First-principles data

VMo11 (Immm), (001) surface, 19.8 Å film by r2SCAN+D3(BJ) → near-Fermi-level density of states (DOS, window half-width ≈ 0.2 eV) 0.644 states/eV per atom
Ca2Rh3Zn (R-3m), Ga substituting for Zn, 1 in 4 by LDA (remark: doubtful: it includes the strain energy of another functional's geometry) → substitution energy E<sub>sub</sub> -0.82 eV
Hf4ZrSe10 (C2/m), sheet, 2 layers by HISS → VBM depth below vacuum 6.42 eV
KVCl<sub>6</sub> (F-43m), (110) surface, 17.0 Å thin film by HSE06 → VBM depth below vacuum 8.14 eV
TaW (P4/nmm), Sc substituting for Ta, 1 in 16 by PET-OMat-S (machine-learned potential) → substitution energy E<sub>sub</sub> 1.17 eV
PdAu4In (C2/m), (100) surface, 13.0 Å film by PBEsol → near-Fermi-level density of states (DOS, window half-width ≈ 0.2 eV) 0.373 states/eV per atom
TaNbIrAl<sub>3</sub> (P6<sub>3</sub>mc) by PET-OMat-S (machine-learned potential) → arithmetic mean of the Voigt and Reuss shear moduli 94.97 GPa, E<sub>VRH</sub> 239.6 GPa, Γ-point frequency of the computational cell's topmost phonon branch 517.8 1/cm, energy relative to the composition-weighted average of Ta<sub>2</sub>IrAl<sub>3</sub> and Nb<sub>2</sub>IrAl<sub>3</sub> in their P63/mmc forms 1.481 meV atom⁻¹, Poisson's ratio (Voigt–Reuss–Hill average) 0.262, longitudinal sound velocity v<sub>l</sub> (polycrystalline) 5.510 km s⁻¹
RbNaHg<sub>2</sub>Br<sub>6</sub> (R-3), Ga-on-Hg substitution (GaHg), 1 in every 8 substituted by PBEsol+SOC → net spin magnetization integrated over the cell 0.997 μB, maximum local spin moment 0.352 μB, maximum on-site orbital magnetic moment (absolute value) 0.004 μB
YCu<sub>3</sub>Al<sub>2</sub> (P6/mmm), neutral antisite Y on the Al sublattice (YAl), 54-site supercell, all Δμ = 0 relative to the elemental phases by PBEsol → formation energy E<sub>f</sub> 1.79 eV
NaCu<sub>3</sub>ZrTe<sub>2</sub>S<sub>2</sub> (Cmm2) by LDA → cell volume per atom 22.0 Å³/atom
V<sub>5</sub>Cr<sub>4</sub>Ni (P4/mmm), (110) surface, 8.2 Å thin film by r2SCAN → near-Fermi-level density of states (DOS, window half-width ≈ 0.2 eV) 1.012 states/eV per atom
Sc<sub>2</sub>BiO<sub>2</sub> (I4/mmm), (101) surface, 3.5 Å thin film by HSE06 (remark: doubtful: it includes the strain energy of another functional's geometry) → E<sub>surf</sub> 0.79 J m⁻²